Simulation summary

r2SCAN meta-GGA predicts that MgIn (space group I41/amd) has a resistivity times mean free path along worst axis of 9.86 ×10⁻¹⁶ Ω m².
r2SCAN meta-GGA gives Sc3Cu3Ga8 (space group Immm) a resistivity times mean free path along worst axis of 34.1 ×10⁻¹⁶ Ω m².
r2SCAN+rVV10 gives PdSe₂ (palladium diselenide) (space group R3̄m) a resistivity times mean free path along worst axis of 36.9 ×10⁻¹⁶ Ω m².
r2SCAN meta-GGA gives InPd₇Sb₂As₂ (space group I4/mmm) a resistivity times mean free path along worst axis of 55.8 ×10⁻¹⁶ Ω m².